{"compound": "SiCl(CH₃)₃* on Mo(110)", "method": "rev-vdW-DF2", "shortest bond from adsorbate Cl to surface Mo [Å]": 2.64, "longest C-Si bond length within the adsorbate [Å]": 1.87, "Si-Cl bond length within the adsorbate [Å]": 2.16}